crystal, symmetry, system, method, remark, result
tetragonal MnCaSb2, No. 129, +3% biaxial strain in the (001) plane, HSE06, doubtful: so small a gap may close between the k-points, theoretical band gap 0.05 eV
monoclinic C4H6N2Se3, No. 14, -, HSE06+D3, -, mean distance from the Se site to its first shell of neighbours 1.875 Å
Mn3Si, Fm-3m, -0.5% biaxial strain in the (001) plane, PBEsol, doubtful, net moment 0.27 μB/atom
orthorhombic Zn3STe2, No. 44, -, r²SCANh, -, theoretical smallest direct gap 2.119 eV
triclinic C12H4N2S2, No. 2, -, rVV10, -, energy of formation 0.14 eV/atom
orthorhombic Ni5Fe2Mn, No. 65, -, r²SCAN-L, doubtful: it includes the strain energy of another functional's geometry, energy of formation -0.05 eV/atom
monoclinic Nb3TaAs4Se4, No. 5, at 2.5 GPa, HSEsol, -, density of states within about 0.4 eV of the Fermi level 0.396 states/eV per atom
SnSi5, C222, -, mBEEF, -, hole mass (harmonic mean over directions) 0.210 m_e